According to DFT (LDA), Zr-alloyed anatase TiO₂ with 6 Zr on the Ti sublattice per 8 formula units (disorder modeled by one quasirandom cell (P-1), optimized at zero stress, ideal anatase cell axes with b ≥ a, monodomain, 0 K, strain held constant) (remark: the same calculation in r2SCAN+rVV10 missed its lab check) has an effective dielectric constant along the b axis over a ±1 MV/cm field range of 23.8, a change in polarization along b on applying 1 MV/cm of 2.02 μC cm⁻² and a stored energy density at 1 MV/cm along the b axis of 1.01 J/cm³.